{"compound": "ScY2Ge2", "space_group": "P4/mbm, #127", "system": "(100) facet, 3.6 Å film", "method": "LDA", "remark": "doubtful: it includes the strain energy of another functional's geometry", "specific surface energy [J m⁻²]": 1.76}
{"compound": "TiRu3P2", "space_group": "Pmc21", "system": "(010) surface, 20.4 Å film", "method": "PET-MAD-S 1.6 (machine-learned potential)", "specific surface energy [J m⁻²]": 2.42}
{"compound": "AlBN2", "space_group": "Pc, #7", "system": "(010) facet, 5.6 Å film", "method": "SevenNet-0 (machine-learned potential)", "specific surface energy [J m⁻²]": 1.81}
{"compound": "Pd6Ca2Ge3", "space_group": "P-62m, #189", "system": "(10-10) facet, 6.3 Å film", "method": "WC", "remark": "doubtful: it includes the strain energy of another functional's geometry", "specific surface energy [J m⁻²]": 1.16}
{"compound": "GaIn3PSb3", "space_group": "Cm, #8", "system": "(010) facet, 11.1 Å film", "method": "HSE", "remark": "doubtful: it includes the strain energy of another functional's geometry", "specific surface energy [J m⁻²]": 0.46}
{"compound": "Cu4Au4Ge", "space_group": "I4/mmm, #139", "system": "(001) facet, 5.7 Å film", "method": "HSE", "remark": "doubtful: it includes the strain energy of another functional's geometry", "specific surface energy [J m⁻²]": 0.97}
{"compound": "SnTi2Ca2O8", "space_group": "C2/m, #12", "system": "(110) facet, 5.3 Å film", "method": "SevenNet-0 (machine-learned potential)", "specific surface energy [J m⁻²]": 0.70}
{"compound": "CoPSe", "space_group": "P21/c", "system": "(100) surface, 16.6 Å film", "method": "LDA", "remark": "doubtful: it includes the strain energy of another functional's geometry", "specific surface energy [J m⁻²]": 0.81}